Simulation summary

| Compound | Symmetry | System | Functional | Remark | Result |
|---|---|---|---|---|---|
| cubic Ta-Fe compound TaFe | Pm-3m | (1 1 0) facet, 4.3 Å thick film | LDA | - | electronic DOS in a window of about ±0.2 eV centered on the Fermi energy 0.851 states/eV per atom; maximum spin magnetic moment on a single atom 0.000 μ_B |
| CdZn7S6Se2 | P1 | neutral Zn vacancy (site 5 of 7), 32-atom cell, from the pure elements | GGA-PBEsol | doubtful | formation energy E_f 3.3 eV |
| Co2Pt3NiAu2 | P-1 | - | HSE12 | - | calculated band gap 0.0 eV |
| Ag2Zn2TeO6 | C2/m | - | mBEEF | - | harmonic average of the effective mass of holes over crystal directions 1.798 m_e |
| Sc3Sb2S | P-3m1 | (11-20) surface, 3.9 Å film | r²SCAN | - | calculated band gap 0.0 eV |
| Au-Cu compound Au2Cu3 | - | (001)-cut slab, film thickness ~15 Å | HSEsol+SOC | - | electronic DOS in a window of about ±0.2 eV centered on the Fermi energy 0.216 states/eV per atom |
| ordered Sb2S0.5Te2.5 | - | substitutional As impurity at the Te site (AsTe) (site 3 of 3) in a sheet, sublattice concentration 1/10 | GGA-PBEsol | - | E_vac − E_F 4.9 eV |
| rhombohedral SrHfP2 (strontium hafnium phosphide) | R3m | neutral Sr vacancy (VSr), pure-element reservoirs, 28-atom supercell | r²SCAN+rVV10+SOC | doubtful: it includes the strain energy of another functional's geometry | formation energy E_f 4.0 eV |